DFT results

* InGaZnO4 in a low-density amorphous state at 5.53 g/cm³, Zn atom (bonded to 4 O; 3.15 Å from the defect) at interstitial H (charge +1; as a hydroxyl; nearest metals In at 2.5 Å, Zn at 2.6 Å, Zn at 2.8 Å, Ga at 2.9 Å and Zn at 3.2 Å): r2SCAN (remark: not checked against measurements; a learned potential made the glass; without the cell's charged background, about 0.2 eV higher per unit of positive charge; with the core hole its sign may differ) ΔEB(Zn 1s, initial state) with respect to the pristine-film Zn average -0.13 eV, defect-induced initial-state shift in the Zn 1s binding energy of the same atom -0.11 eV